[r²SCAN+U, scaled to measurement] tetragonal garnet calcium metagermanate: Mn²⁺ luminescence energy from r2SCAN+U = 1.96 eV
[r²SCAN+U, scaled to measurement] Na2Mg5(PO4)4 (P-1): Mn²⁺ luminescence energy from r2SCAN+U = 1.89 eV